IrAg7 (Fm-3m, No. 225), +3% biaxial strain in the (001) plane, other dimensions held; DFT-r2SCAN; N(E) within ~0.2 eV of E_F 0.362 states/eV per atom; strain energy per atom 22.33 meV atom⁻¹; average in-plane stress (tensile positive) 6.577 GPa